Q: What does r²SCAN with semicore states give for a Ga atom (bonded to 4 O at 1.83 to 1.89 Å) (the lower in coupling of 2 such) in indium gallium oxide (amorphous, 1 In per 2 Ga) (defect-free, melt-quenched sample 1) (remark: such values missed their lab check; a learned potential made the glass)?
A: The ⁷¹Ga quadrupolar coupling constant C_Q is 16.9 MHz.

Task: estimate the r2SCAN result for an In atom (bonded to 6 O; 2.84 Å from the defect) at interstitial H (charge -1; as a hydroxyl; nearest metals Zn at 2.3 Å, Zn at 2.5 Å, In at 2.5 Å, In at 2.8 Å and Ga at 3.0 Å) in amorphous 3:1:1 indium-gallium-zinc oxide (remark: such values missed their lab check, which had only other elements; a learned potential made the glass; metals trap two of the electrons, and in HSE06 such forms are almost never as stable as charge +1; includes a lasting rearrangement of the glass).
Answer: C_Q(¹¹⁵In) 127 MHz and EFG tensor asymmetry 0.72

Task: estimate the B2GP-PLYP-D3(BJ)//ωB97X-D3(BJ) result for the gas-phase dissociative electron attachment e⁻ + ZrCl3(OPh) → ZrCl2(OPh) + Cl⁻ (remark: not checked against measurements).
Answer: 0 K thermochemical threshold energy 1.52 eV

Task: estimate the HSE06 result for wurtzite ZnO:Ga with 4.17% cation-site substitution and 2.08% of cation sites vacant for charge compensation (no applied stress, one SQS realization with cell contents Zn45Ga2O48) (remark: not checked against measurements).
Answer: unit-cell dimension a 3.251 Å and unit-cell parameter c 5.215 Å

Task: estimate the ωB97X-D3(BJ) result for gaseous IrO(OH)2⁻ (singlet, anion of: dihydroxooxoiridium) (remark: a ground state's spin is unsure).
Answer: Hirshfeld atomic charge of Ir 0.03 e, Hirshfeld charge of the lone O atom attached to the central Ir atom -0.41 e and Hirshfeld partial charge of each hydroxide ligand -0.31 e

Task: estimate the RPBE//rev-vdW-DF2 result for AlH(CH3)Cl adsorbed on Al-terminated γ-TiAl(110) (remark: the same calculation in rev-vdW-DF2 missed its lab check on binding energies).
Answer: harmonic-oscillator adsorption free energy at 10 Pa, 200 °C 0.16 eV, harmonic-oscillator adsorption free energy at 10 Pa, 300 °C 0.43 eV and harmonic-oscillator adsorption free energy at 10 Pa, 400 °C 0.70 eV

Task: estimate the r²SCAN+rVV10 result for the band of the rock of CH3 bonded to C (mixed with the rock of CH2 bonded to C and N; the 4th highest in wavenumber of 4 such; 2 modes per cell) at the reacting site after the step N-H* + Hf(NEtMe)4 → N-Hf(NEtMe)3* + HNEtMe on α-cristobalite SiO2(101) with 4.9 NH2 per nm² (1.6 nm² cell) (remark: not checked against measurements; one of several forms of this termination; the product may have lower forms).
Answer: absolute IR intensity A per cell (E-field perpendicular to the surface) 5.1 km/mol

Q: What does r²SCAN+rVV10 give for RuCpEt(CO)2 adsorbed on bare Mo(110) (molecular adsorption, coverage 0.89 nm⁻²)?
A: The shortest bond from adsorbate Ru to surface Mo is 2.73 Å, the shortest bond from adsorbate C to surface Mo is 2.04 Å, the shortest bond from adsorbate O to surface Mo is 2.18 Å, the shortest bond from adsorbate H to surface Mo is 1.93 Å, the maximum change in Ru–C bond length upon adsorption is 0.290 Å and the maximum change in C–O bond length upon adsorption is 0.189 Å.

Q: What does r²SCAN+rVV10//rev-vdW-DF2 give for SiCl adsorbed on Co/Si-terminated CoSi2(110) (surface cell area 1.21 nm²) (remark: not checked against measurements)?
A: The mean energy of formation per adspecies at a surface density of 0.8 nm⁻², relative to SiH4(g), HCl(g) and H2(g) is -1.98 eV, the mean energy of formation per adspecies at a surface density of 6.6 nm⁻², relative to SiH4(g), HCl(g) and H2(g) is -1.86 eV, the mean energy of formation per adspecies at a surface density of 7.4 nm⁻², relative to SiH4(g), HCl(g) and H2(g) is -1.85 eV and the mean energy of formation per adspecies at a surface density of 9.9 nm⁻², relative to SiH4(g), HCl(g) and H2(g) is -1.64 eV.

Q: What does B2GP-PLYP-D3(BJ)//ωB97X-D3(BJ) give for the ionizing electron–TaCl2(OH) collision producing TaCl2 + OH⁺ + 2e in the gas phase (remark: not checked against measurements; a ground state's spin is unsure)?
A: The 0 K thermochemical threshold energy is 18.40 eV.

Task: estimate the r²SCAN+rVV10 result for CoCp2 adsorbed on a free monolayer of MoS2, with one top S in 16 missing (molecular adsorption, coverage 0.72 nm⁻²) (remark: the gap nearly closes, so it's sensitive to the cell and method).
Answer: surface deformation energy 0.07 eV, adsorbate distortion energy 0.22 eV, adsorbate-surface interaction energy E_int at the adsorbed geometry -1.50 eV and E_ads,nl (nonlocal dispersion part of the adsorption energy) -0.51 eV

Task: estimate the a collision-limit estimate on ωB97M-V//PBE0-D3(BJ) result for the gas-phase reaction NbCl3 → NbCl2 + Cl (remark: not checked against measurements).
Answer: upper-limit estimate of log10(k_∞ / s⁻¹) at T = 200 °C -30.3, upper-limit estimate of log10(k_∞ / s⁻¹) at T = 300 °C -22.2 and upper-limit estimate of log10(k_∞ / s⁻¹) at T = 400 °C -16.5